TaAs in No. 109, P = 12 GPa by optB88-vdW => mean atomic volume 16.7 Å³/atom
Cd₃Sb₂S₄Te₂ in No. 166 by r²SCAN (remark: doubtful: it includes the strain energy of another functional's geometry) => E_form -0.45 eV per atom
HgZn₄STe₄ in No. 160 by LDA (remark: doubtful: it includes the strain energy of another functional's geometry) => E_form -0.36 eV per atom
NbMo₂Ru in No. 40 by HSE06 => E_form -0.07 eV per atom
GaAl₂As₃ in No. 44, P = 2 GPa by PET-OMat-S (machine-learned potential) => mean phonon thermal conductivity κ_ph at a temperature of 300 K 41.20 W/(m K), average lattice thermal conductivity of the isotopically pure crystal at room temperature 41.64 W/(m K)
Zn₄As₂IBr in No. 82, biaxial ε_∥ = +1.6%, (100) plane by DD-r2SCANH => theoretical lowest direct bandgap 2.504 eV
AgTlGeSe4 in I-4 by PBEsol => E_form -0.21 eV per atom
Ba₂SrPbPt₂O₆ in No. 8, (010) plane strained biaxially by +1.6%, remaining dimensions unchanged by HSE06 => theoretical lowest direct bandgap 2.153 eV, total energy per atom referenced to zero strain 5.026 meV/atom, average in-plane normal stress (+ tensile, − compressive) 2.875 GPa
Gd₃CoSn in No. 221 by optB86b-vdW+U => total magnetic moment per atom 4.42 μB/atom
Y3Fe2Hg in P4/mmm by LDA (remark: not the ground state; doubtful: it includes the strain energy of another functional's geometry) => E_form -0.11 eV per atom
Rh₃Sn in No. 139, biaxial ε_∥ = -1%, (100) plane by PBEsol (remark: without LO-TO splitting) => top zone-centre optical mode 232 cm^-1
Nd₂Ni₂GeSi in No. 187 by PBEsol => unit-cell edge length a 4.074 Å, c-axis length 7.814 Å, density ρ 7.492 g/cm^3, mean nearest-neighbour distance 2.583 Å
Al₄N₃P in No. 156, P = 9 GPa by MACE-MPA-0 (machine-learned potential) => mean atomic volume 12.1 Å³/atom
Pt₃Au₆ZnHg₂ in No. 35 by PBEsol => DOS within ~0.4 eV of E_F 0.319 states/eV per atom, Hill shear modulus 30.82 GPa, Hill Young's modulus E_H 87.01 GPa, largest normal-mode wavenumber at the simulation cell's Brillouin-zone center 161.8 cm^-1, energy relative to the composition-weighted average of PtAu₂Zn and PtAu₂Hg in their P4mm forms 12.98 meV/atom, Poisson's ratio ν_H in the Hill approximation 0.412
Sr2Al3Sn in R-3m by r²SCAN => unit-cell edge length a 5.807 Å, c-axis length 15.25 Å, density ρ 4.194 g/cm^3, mean nearest-neighbour distance 3.099 Å
NiAgIn4 in P4/mmm, at 6 GPa by HSE06 (remark: without LO-TO splitting) => top zone-centre optical mode 210 cm^-1
Au2Al2Se3Te in C2 by DD-r2SCANH => theoretical E_g 2.10 eV
Y₂GeO₅ in No. 36 by r²SCAN => lowest optical phonon frequency at Γ (imaginary shown as negative) 85.11 cm^-1, average electronic part of the relative permittivity 3.736, isotropically averaged refractive index n(λ → ∞) 1.933 [measured: Y2GeO5 (phase not stated): refractive index 1.848]
YO₂ in No. 2 by HSE06 => theoretical E_g 0.00 eV
Mo₃Nb in No. 63 by r²SCAN => electron-phonon coupling constant λ 0.278, mean free path of electrons at room temperature 17.49 nm
SiTe in No. 36, biaxial ε_∥ = -3%, (010) plane by rev-vdW-DF2 (remark: doubtful: the gap is so narrow that the bands may be crossed or inverted) => theoretical E_g 0.13 eV [measured: unstrained SiTe (amorphous): optical gap 1.24 eV (mobility edge to mobility edge transition, pump-probe reflectivity)]
ordered Ta₀.₅Nb₀.₅Mo₃ in No. 38 by r²SCAN => electron-phonon coupling constant λ 0.256, mean free path of electrons at room temperature 18.19 nm
Sr₂CuS₃ in No. 71 by PBEsol+DMFT => maximum long-time d-shell magnetic moment in the paramagnetic phase 0.029 μ_B, maximum instantaneous local moment of a d shell 0.480 μ_B, effective mass enhancement 1.014
La₂RuGaSb in No. 123 by MACE-MPA-0 (machine-learned potential) => Hill shear modulus 29.02 GPa, Hill Young's modulus E_H 75.34 GPa, elastic stiffness constant C11 96.94 GPa, elastic stiffness constant C12 45.16 GPa, elastic stiffness constant C13 25.35 GPa, elastic stiffness constant C33 185.8 GPa